DFT results

compound  system  functional  remark  result
wurtzite ZnO doped with 25% Cd on the cation sites  (0001) layer, +1% biaxial strain, one quasi-random Zn$_{36}$Cd$_{12}$O$_{48}$ structure, lowest polarization-inversion path found with no constraint on the path, 48 formula units  r²SCAN+rVV10  not checked against measurements  ferroelectric switching energy barrier 54.0 meV per formula unit
Hf$_{0.5}$Zr$_{0.5}$O$_{2}$:(Mg,W) in the polar Pca2₁ phase, on 6.25% and 6.25% of cation sites respectively  zero stress, single Hf$_{14}$Zr$_{14}$Mg$_{2}$W$_{2}$O$_{64}$ SQS, homogeneous polarization switching via Pbcm, O ions crossing the cation planes  r²SCAN+rVV10  not checked against measurements  ferroelectric switching energy barrier 134.5 meV per formula unit; total energy change on polarization reversal with the dopant configuration frozen 2.7 meV per formula unit; c-axis spontaneous polarization, half the polarization change on switching 68.8 μC/cm2
scandium-doped ZrO$_{2}$ in the polar Pca2_1 phase, Sc on 12.5% of cation sites with compensating V_O on 3.12% of O sites  Zr$_{28}$Sc$_{4}$O$_{62}$ SQS (one configuration), (001) film strained biaxially by 0%, collective polarization reversal, o-t-o path  HSE06 on r²SCAN+rVV10 geometries  not checked against measurements  ferroelectric switching energy barrier 13.7 meV per formula unit
polar orthorhombic (Pca21) ZrO2  (101) film at -3% biaxial strain, uniform polarization reversal with the polar and spacer layers swapping roles  r²SCAN  not checked against measurements  ferroelectric switching energy barrier 19.0 meV per formula unit; c-axis spontaneous polarization, half the polarization change on switching 58.5 μC/cm2
Mg-Si co-doped wurtzite AlN with 8.33% Mg and 8.33% Si on the cation sites  (0001) layer, -3% biaxial strain, one quasi-random Al$_{40}$Mg$_{4}$Si$_{4}$N$_{48}$ structure, lowest polarization-inversion path found with no constraint on the path, 48 formula units  PBEsol  not checked against measurements  ferroelectric switching energy barrier 91.2 meV per formula unit
Mg-Si co-doped wurtzite AlN with 16.7% Mg and 16.7% Si on the cation sites  (0001) layer, 0% biaxial strain, one quasi-random Al$_{32}$Mg$_{8}$Si$_{8}$N$_{48}$ structure, lowest polarization-inversion path found with no constraint on the path, 48 formula units  PBEsol  not checked against measurements  ferroelectric switching energy barrier 84.8 meV per formula unit
ZrO$_{2}$:(Sr,Ta) in the polar Pca2₁ phase, on 6.25% and 12.5% of cation sites respectively  fully relaxed, one Zr$_{26}$Ta$_{4}$Sr$_{2}$O$_{64}$ SQS, lowest unconstrained polarization switching pathway found for 32 f.u.  HSE06 on r²SCAN+rVV10 geometries  not checked against measurements; its saddle is one of uniform reversal  ferroelectric switching energy barrier 21.4 meV per formula unit
strontium-doped HfO$_{2}$ in the polar Pca2_1 phase, Sr on 6.25% of cation sites with compensating V_O on 3.12% of O sites  (001) layer under equibiaxial strain of 0%, one Hf$_{30}$Sr$_{2}$O$_{62}$ special quasi-random cell, domain-wall-free switching through Pbcm with oxygen displaced across the cation layers  LDA  not checked against measurements  ferroelectric switching energy barrier 144.5 meV per formula unit; total energy change on polarization reversal with the dopant configuration frozen -0.1 meV per formula unit; c-axis spontaneous polarization, half the polarization change on switching 63.0 μC/cm2
polar orthorhombic (Pca21) HfO2 with Sc on 12.5% of the cation sites and compensating vacancies on 3.12% of the O sites  (001) film at -2% biaxial strain, one quasi-random Hf28Sc4O62 cell, uniform polarization reversal with the polar and spacer layers swapping roles  HSE06 on r²SCAN+rVV10 geometries  not checked against measurements  ferroelectric switching energy barrier 63.3 meV per formula unit
polar orthorhombic (Pca21) Hf0.5Zr0.5O2 with Sc on 12.5% of the cation sites and compensating vacancies on 3.12% of the O sites  (111) film at +2% biaxial strain, one quasi-random Hf14Zr14Sc4O62 cell, uniform polarization reversal with the polar and spacer layers swapping roles  r²SCAN+rVV10  not checked against measurements; the polar phase is strongly distorted  ferroelectric switching energy barrier 22.3 meV per formula unit; total energy change on polarization reversal with the dopant configuration frozen 14.7 meV per formula unit; c-axis spontaneous polarization, half the polarization change on switching 34.6 μC/cm2; projection of the spontaneous electric polarisation onto the film normal 19.6 μC/cm2
ZrO$_{2}$:(Zn,Mo) in the polar Pca2₁ phase, on 6.25% and 6.25% of cation sites respectively  unstressed, a single quasi-random Zr$_{28}$Zn$_{2}$Mo$_{2}$O$_{64}$ supercell, uniform P reversal in which polar and spacer layers trade places  LDA  not checked against measurements  ferroelectric switching energy barrier 41.0 meV per formula unit; total energy change on polarization reversal with the dopant configuration frozen 8.1 meV per formula unit; c-axis spontaneous polarization, half the polarization change on switching 55.9 μC/cm2
HfO$_{2}$:(Y,P) in the polar Pca2₁ phase, on 3.12% and 3.12% of cation sites respectively  fully relaxed, one Hf$_{30}$YPO$_{64}$ SQS, lowest unconstrained polarization switching pathway found for 32 f.u.  r²SCAN  not checked against measurements; its saddle is one of uniform reversal  ferroelectric switching energy barrier 24.3 meV per formula unit
Hf$_{0.5}$Zr$_{0.5}$O$_{2}$:(Ba,W) in the polar Pca2₁ phase, on 3.12% and 3.12% of cation sites respectively  zero stress, single Hf$_{15}$Zr$_{15}$BaWO$_{64}$ SQS, homogeneous polarization switching via Pbcm, O ions crossing the cation planes  PBEsol  not checked against measurements  ferroelectric switching energy barrier 134.8 meV per formula unit; total energy change on polarization reversal with the dopant configuration frozen 2.0 meV per formula unit; c-axis spontaneous polarization, half the polarization change on switching 67.4 μC/cm2
wurtzite ZnO with Zr on 2.08% of the cation sites and compensating vacancies on 2.08% of the cation sites  stress-free, one quasi-random Zn46ZrO48 cell, uniform polarization reversal through the layered hexagonal structure  LDA  not checked against measurements  ferroelectric switching energy barrier 97.7 meV per formula unit; total energy change on polarization reversal with the dopant configuration frozen 2.6 meV per formula unit; c-axis spontaneous polarization, half the polarization change on switching 82.3 μC/cm2
wurtzite AlN with Mg on 16.7% of the cation sites and Ti on 16.7% of the cation sites  (0001) film at 0% biaxial strain, one quasi-random Al32Mg8Ti8N48 cell, uniform polarization reversal through the layered hexagonal structure  PBEsol  not checked against measurements  ferroelectric switching energy barrier 220.0 meV per formula unit; total energy change on polarization reversal with the dopant configuration frozen -1.4 meV per formula unit; c-axis spontaneous polarization, half the polarization change on switching 123.2 μC/cm2
Ca-Si co-doped wurtzite AlN with 16.7% Ca and 16.7% Si on the cation sites  (0001) layer, +2% biaxial strain, one quasi-random Al$_{32}$Ca$_{8}$Si$_{8}$N$_{48}$ structure, lowest polarization-inversion path found with no constraint on the path, 48 formula units  HSE06 on r²SCAN+rVV10 geometries  not checked against measurements  ferroelectric switching energy barrier 66.5 meV per formula unit
wurtzite ZnO doped with 25% Ca on the cation sites  Zn$_{36}$Ca$_{12}$O$_{48}$ SQS (one configuration), (0001) film strained biaxially by 0%, homogeneous +P to -P or reverse switching through the layered hexagonal structure  r²SCAN  not checked against measurements  ferroelectric switching energy barrier 164.0 meV per formula unit; total energy change on polarization reversal with the dopant configuration frozen 5.2 meV per formula unit; c-axis spontaneous polarization, half the polarization change on switching 70.3 μC/cm2
zinc-doped Hf$_{0.5}$Zr$_{0.5}$O$_{2}$ in the polar Pca2_1 phase, Zn on 3.12% of cation sites with compensating V_O on 1.56% of O sites  (001) layer under equibiaxial strain of +2%, one Zr$_{16}$Hf$_{15}$ZnO$_{63}$ special quasi-random cell, domain-wall-free switching through Pbcm with oxygen displaced across the cation layers  HSE06 on r²SCAN+rVV10 geometries  not checked against measurements  ferroelectric switching energy barrier 185.0 meV per formula unit
polar orthorhombic (Pca21) HfO2 with Y on 6.25% of the cation sites and P on 6.25% of the cation sites  stress-free, one quasi-random Hf28Y2P2O64 cell, uniform polarization reversal through the tetragonal structure  HSE06 on r²SCAN+rVV10 geometries  not checked against measurements; the path passes a structure below both polar states; the tetragonal structure is distorted  ferroelectric switching energy barrier 49.3 meV per formula unit
orthorhombic Pca21 ZrO$_{2}$ in which Al atoms clustered next to one another take 12.5% of the metal sites and 3.12% of the O atoms are removed to balance the charge  stress-free Zr$_{28}$Al$_{4}$O$_{62}$ supercell, lowest-barrier unconstrained polarization reversal pathway found in 32 f.u.  LDA  not checked against measurements  ferroelectric switching energy barrier 32.0 meV per formula unit
wurtzite BeO doped with 8.33% Mg on the cation sites  zero pressure, single Be$_{44}$Mg$_{4}$O$_{48}$ SQS realization, uniform (no nucleation or domain walls) switching through the layered hexagonal structure  r²SCAN+rVV10  not checked against measurements  ferroelectric switching energy barrier 270.2 meV per formula unit; total energy change on polarization reversal with the dopant configuration frozen 0.3 meV per formula unit
polar orthorhombic (Pca21) HfO2 with Si on 3.12% of the cation sites and Ce on 3.12% of the cation sites  stress-free, one quasi-random Hf30SiCeO64 cell, lowest unconstrained path found for polarization reversal in 32 formula units  LDA  not checked against measurements; the saddle is unconfirmed  ferroelectric switching energy barrier 29.1 meV per formula unit
polar o-Hf$_{0.5}$Zr$_{0.5}$O$_{2}$ co-doped with cation-site Gd (12.5%) and anion-site F (6.25%)  zero external stress, single Hf$_{14}$Zr$_{14}$Gd$_{4}$O$_{60}$F$_{4}$ SQS cell, concerted ferroelectric switching via tetragonal geometry  r²SCAN  not checked against measurements; the tetragonal structure is distorted  ferroelectric switching energy barrier 54.7 meV per formula unit; total energy change on polarization reversal with the dopant configuration frozen 14.8 meV per formula unit; c-axis spontaneous polarization, half the polarization change on switching 45.3 μC/cm2
HfO$_{2}$:(Sc,V) in the polar Pca2₁ phase, on 6.25% and 6.25% of cation sites respectively  unstressed, a single quasi-random Hf$_{28}$Sc$_{2}$V$_{2}$O$_{64}$ supercell, uniform P reversal in which polar and spacer layers trade places  HSE06 on r²SCAN+rVV10 geometries  not checked against measurements; may be too low, as this method's own top may lie elsewhere; another path to the same state is lower  ferroelectric switching energy barrier 10.5 meV per formula unit
wurtzite AlN with Be on 12.5% of the cation sites and Hf on 12.5% of the cation sites  stress-free, one quasi-random Al36Be6Hf6N48 cell, lowest unconstrained path found for polarization reversal in 48 formula units  PBEsol  not checked against measurements  ferroelectric switching energy barrier 60.2 meV per formula unit
Ca-Hf co-doped wurtzite Al$_{0.75}$Sc$_{0.25}$N with 8.33% Ca and 8.33% Hf on the cation sites  fully relaxed, one Al$_{28}$Sc$_{12}$Hf$_{4}$Ca$_{4}$N$_{48}$ SQS, lowest unconstrained polarization switching pathway found for 48 f.u.  PBEsol  not checked against measurements  ferroelectric switching energy barrier 43.5 meV per formula unit
Ca-Zr co-doped wurtzite GaN with 8.33% Ca and 8.33% Zr on the cation sites  (0001) layer, +2% biaxial strain, one quasi-random Ga$_{40}$Ca$_{4}$Zr$_{4}$N$_{48}$ structure, lowest polarization-inversion path found with no constraint on the path, 48 formula units  HSE06 on r²SCAN+rVV10 geometries  not checked against measurements  ferroelectric switching energy barrier 76.8 meV per formula unit
HfO$_{2}$ in the polar orthorhombic Pca2_1 structure with Se substituted on 3.12% of the anion sites  crossing pathway (O through the cation planes, via Pbcm), uniform ferroelectric switching in a Hf$_{32}$O$_{62}$Se$_{2}$ supercell at zero stress  PBEsol  not checked against measurements  ferroelectric switching energy barrier 107.5 meV per formula unit; total energy change on polarization reversal with the dopant configuration frozen 0.2 meV per formula unit; c-axis spontaneous polarization, half the polarization change on switching 58.8 μC/cm2
Mg-Si co-doped wurtzite Al$_{0.67}$Sc$_{0.33}$N with 8.33% Mg and 8.33% Si on the cation sites  zero pressure, single Al$_{24}$Sc$_{16}$Si$_{4}$Mg$_{4}$N$_{48}$ SQS realization, uniform (no nucleation or domain walls) switching through the layered hexagonal structure  PBEsol  not checked against measurements  ferroelectric switching energy barrier 61.9 meV per formula unit; total energy change on polarization reversal with the dopant configuration frozen 4.7 meV per formula unit; c-axis spontaneous polarization, half the polarization change on switching 108.1 μC/cm2
wurtzite ZnS doped with 25% Cd on the cation sites  fully relaxed, one Zn$_{36}$Cd$_{12}$S$_{48}$ SQS, lowest unconstrained polarization switching pathway found for 48 f.u.  PBEsol  not checked against measurements  ferroelectric switching energy barrier 74.6 meV per formula unit
Zn$_{0.67}$Mg$_{0.33}$O (wurtzite), Ge content 4.17% of cation sites, compensating cation vacancies 4.17% of cation sites  fully relaxed, one Zn$_{28}$Mg$_{16}$Ge$_{2}$O$_{48}$ SQS, lowest unconstrained polarization switching pathway found for 48 f.u.  HSE06 on r²SCAN+rVV10 geometries  not checked against measurements  ferroelectric switching energy barrier 34.1 meV per formula unit
Ca-Hf co-doped wurtzite AlN with 8.33% Ca and 8.33% Hf on the cation sites  (0001) layer, +2% biaxial strain, one quasi-random Al$_{40}$Ca$_{4}$Hf$_{4}$N$_{48}$ structure, lowest polarization-inversion path found with no constraint on the path, 48 formula units  HSE06 on r²SCAN+rVV10 geometries  not checked against measurements  ferroelectric switching energy barrier 60.7 meV per formula unit